Computed values

Hg4Au3AgS4 [P-1] | GW (G₀W₀@r2SCAN) | computed band gap Eg 1.28 eV
LaFAt2 [R3m], chlorine on the astatine site (site 1 of 2), 1 out of 14 | r2SCAN+D3(BJ) | unit-cell parameter a 4.306 Å | lattice constant c 24.50 Å | avg. dopant–NN distance (6 neighbors) 2.991 Å | relative change in volume per atom -0.726 %
AuSrAs(11-20) surface [P63/mmc], 6.7 Å thick layer | DFT-HSE06 | computed minimum vertical band gap 0.256 eV
Pd7YSi2 [I4/mmm] | DFT-HSE06 | DOS within ~0.2 eV of EF 0.236 states/eV per atom
AuPd14Nb [P4/mmm], neutral palladium-site vacancy (site 1 of 5), 32-atom host supercell, chemical potentials taken from the elemental phases | SevenNet-l3i5 (machine-learned potential) | E_form 0.96 eV
InSc5YN7 [Cm], neutral nitrogen-site vacancy (site 7 of 7), 28-atom host supercell, chemical potentials taken from the elemental phases | DFT-HSE06 (remark: doubtful: it includes the strain energy of another functional's geometry) | E_form 4.09 eV
ordered SrHf0.5Ti0.5O3 [C2/m], neutral hafnium-on-strontium antisite defect, 30-atom supercell | r2SCAN+rVV10 | total spin magnetic moment of the cell 2 μ_B | maximum spin magnetic moment on a single atom 0.672 μ_B
Al4Mo4B15C [Cm] | DFT-r2SCAN | unit-cell parameter a 10.19 Å | lattice parameter b 5.906 Å | lattice constant c 8.503 Å